formula & space group & system & functional & remark & total magnetic moment per cell [μB] & maximum spin magnetic moment on a single atom [μB] \\
\hline
WMo3S6Se2 & #44 & neutral interstitial H atom, supercell of 24 atoms & r2SCAN+rVV10 & doubtful & 0.123 & 0.043 \\
Sc3In2Al3N8 & #10 & neutral N self-interstitial, supercell of 32 atoms & AM05 & doubtful: the moment doesn't fit the electron count, so bands are partly filled on this k-mesh & 0.695 & 0.157 \\